{"compound": "FeAuF6", "space_group": "R32", "method": "r²SCAN+rVV10", "net moment [μB/atom]": 0.00}
{"compound": "Pd1 Si3", "space_group": "P21/m", "method": "r²SCAN", "net moment [μB/atom]": 0.00}
{"compound": "magnesium difluoride (MgF2)", "space_group": "Pn-3m", "method": "r²SCAN", "net moment [μB/atom]": 0.00}
{"compound": "Cu4 Nb1", "space_group": "Pmma", "method": "r²SCAN", "net moment [μB/atom]": 0.00}
{"compound": "Al3 Cu1 Ni3 Si5", "space_group": "R3m", "method": "r²SCAN", "net moment [μB/atom]": 0.00}
{"compound": "W10O3N15", "space_group": "P3m1", "method": "HSE", "net moment [μB/atom]": 0.00}
{"compound": "K4Cu2(O2)(OH)6·10H2O", "space_group": "P-1", "method": "r²SCAN+rVV10", "net moment [μB/atom]": 0.00}
{"compound": "O4 Pb2 Ru1", "space_group": "P42/mbc", "method": "r²SCAN", "net moment [μB/atom]": 0.00}
{"compound": "Co6BeSi12", "space_group": "Cm", "method": "r²SCAN", "net moment [μB/atom]": 0.00}
{"compound": "K5 N3 Si1", "space_group": "P-62m", "method": "r²SCAN", "net moment [μB/atom]": 0.00}
{"compound": "B1 Ni1 O4 Sr1", "space_group": "Pnma", "method": "r²SCAN+U", "remark": "the magnetic order is undecided", "net moment [μB/atom]": 0.14}
{"compound": "rhodium(II) oxide (RhO)", "space_group": "R-3m", "method": "r²SCAN", "remark": "the magnetic order is undecided", "net moment [μB/atom]": 0.13}